Calculated properties

When the CH3CH2OH* → CH2CH2OH* + H* step on the (111) facet of Rh precovered with 1.3 hfac per nm² (1.57 nm² cell, hfac: hexafluoroacetylacetonate) is calculated with harmonic transition-state theory on r2SCAN+rVV10//rev-vdW-DF2 (remark: the same calculation in rev-vdW-DF2 missed its lab check on clean surfaces' barriers; any barrier to entering the layer is left out; the slab's lower magnetic state isn't used), the log₁₀ of the reaction probability per gas-surface collision at 300 °C, without blocking by the layer is 0.0. When the reaction Ru(acac)2(CO)2* → Ru(acac)2(CO)* + CO* on Ru(0001) precovered with 4.4 C2H5 per nm² (1.59 nm² cell, acac: acetylacetonate) is calculated with harmonic transition-state theory on optB88-vdW//rev-vdW-DF2 (remark: the same calculation in rev-vdW-DF2 missed its lab check on clean surfaces' barriers; the layer rearranges into a higher form than its reference, and a lower one may exist; the search may have missed a lower arrangement of the layer; any barrier to entering the layer is left out; may be too fast, as any rise to the separated fragments isn't counted), the log₁₀ of the reaction probability per gas-surface collision at 300 °C, without blocking by the layer is 0.0.